Computed values

compound; space group; case; measured; theory; remark; result
TiMgBaO4; I-4; -; -; r²SCAN; -; magnetic moment 0.00 μB per atom
HfBaB2O6; R-3; -; -; PET-MAD, Reuss's bound at 300 K, on a structure that the potential relaxed and DFT didn't; -; Reuss bulk modulus at 300 K by a learned potential 81.5 GPa
La2CuGaO6; P21/c; kelvin: 600; -; PBEsol+DMFT on the frontier bands at 600 K, paramagnetic; -; "paramagnet's gap by DMFT on the frontier bands 1.8 eV; paramagnet's lasting local moment along one axis by DMFT on the frontier bands 2 μB; instantaneous local moment along one axis by DMFT on the frontier bands 1.98 μB"
V2NaRbO6; C2/c; -; -; r²SCAN+rVV10; -; calculated least direct gap 3.63 eV
iron sesquioxide (Fe2O3); C2/m; -; "Fe2O3 (α, corundum, R-3c): ordered moment 5 μB (for Fe, approximate, neutron diffraction); Fe2O3 (γ (maghemite)): saturation magnetisation 0.503 T (0 K)"; r²SCAN; -; "largest atomic moment 3.73 μB; magnetisation 0.00 T; lead of parallel spins over the best other order -388.1 meV per magnetic atom"
SnZrN2; R3m; -; -; r²SCAN; -; volume 16.6 Å³ per atom
Sr2BN2I; R-3m; -; -; HSE; -; calculated band gap 3.60 eV
Co3Be2Si; P-3m1; -; -; r²SCAN; -; formation energy -0.42 eV per atom
cobalt(III) fluoride (CoF3); I41/a; -; -; r²SCAN+U; -; "largest altermagnetic splitting 0.27 eV; mean altermagnetic splitting 0.057 eV; lead of the best altermagnetic order over the best other 7.4 meV per magnetic atom"
SnCs2Se3; C2/m; -; -; r²SCAN; -; formation energy -1.11 eV per atom
Zr2HfO; C2221; -; -; r²SCAN; -; volume 17.7 Å³ per atom
BIT (Bi4Ti3O12); Fmm2; -; -; r²SCAN+rVV10; -; magnetic moment 0.00 μB per atom
TiVO4; Cmmm; -; -; r²SCAN+U; the magnetic order is undecided; "largest atomic moment 0.85 μB; magnetisation 0.19 T; lead of parallel spins over the best other order 1 meV per magnetic atom"
CdBeRh3; Pm-3m; -; -; r²SCAN; -; "density 9.98 g/cm³; energy above competing phases 368 meV/atom; cohesive energy 4.18 eV/atom; states at Fermi level 0.69 per eV per atom"
Hg2CuCs2O4; P21/m; -; -; r²SCAN+rVV10; -; formation energy -0.86 eV per atom
NaLaTi2O6; Pmma; -; -; GGA-PBE; -; magnetic moment 0.00 μB per atom
Pt4RhCe2Si3; P4/nmm; -; -; r²SCAN; -; volume 17.9 Å³ per atom
Ga2ZnIr; P42/mnm; -; -; r²SCAN; -; calculated band gap 0.00 eV
ScCaSi; I4/mmm; -; -; r²SCAN; -; magnetic moment 0.00 μB per atom
Sm3Pd3Bi4; I-43d; compare: mixture; -; PBEsol against the same mixture; -; energy in PBEsol above the mixture of its competing phases 59 meV per atom
SnLi; P2/m; -; SnLi (ζ): formation enthalpy -70.2 kJ/mol; r²SCAN; -; formation energy -0.33 eV per atom
Ta2CN2; Cmcm; -; -; GGA-PBE; -; calculated band gap 0.00 eV
Mn2NaN3; C2/m; -; -; r²SCAN; -; volume 9.3 Å³ per atom
rubidium hexafluorotantalate(V) (RbTaF6); R-3m; -; -; r²SCAN; -; formation energy -3.52 eV per atom
HgLu2F8; C2/m; -; -; GGA-PBEsol; -; volume 12.3 Å³ per atom
Y(OH)F2; Pna21; -; -; GGA-PBE; -; magnetic moment 0.00 μB per atom
UCrKO6; P21/c; -; -; r²SCAN+U; -; formation energy -2.60 eV per atom
BaHgPb; P63mc; -; -; r²SCAN; -; magnetic moment 0.00 μB per atom
Sn2Sr3NaK; R3m; -; -; r²SCAN; -; "density 3.55 g/cm³; energy above competing phases 37 meV/atom; cohesive energy 2.50 eV/atom"
ordered EuI1.5Cl0.5; Pmc21; -; -; r²SCAN+rVV10; -; "density 6.03 g/cm³; energy above competing phases 29 meV/atom; cohesive energy 3.83 eV/atom"
Ca3TlN; Pm-3m; -; -; r²SCAN; -; volume 23.8 Å³ per atom
zinc-blende manganese monoxide; -; -; -; r²SCAN+U; -; "hole mass in the heaviest direction 4.09 mₑ; density-of-states mass of the holes 9.69 mₑ; holes' distance to the next band at their edge 0.37 eV; holes' least distance to the next band, among the states near their edge 0.15 eV"